DFT results

rev-vdW-DF2 gives the band of the Si-O stretch of OH bonded to Si (mixed with the motion of the slab's own bonds; the higher in wavenumber of 2 such; 2 modes per cell) at the reacting site after the step O-Hf(C5H5)(OH)2* + H2O → O-Hf(OH)3* + CpH (earlier: HfCp(NMe2)3 binds at O-H and loses NMe2 as HNMe2, then H2O replaces the grafted group's NMe2 with OH, releasing HNMe2 (twice)) on α-cristobalite SiO2(101) with 4.9 single silanols per nm² (1.6 nm² cell) (remark: such values missed their lab check in r2SCAN+rVV10; the product may have lower forms) an intensity-weighted centroid of the harmonic frequencies of 938 1/cm.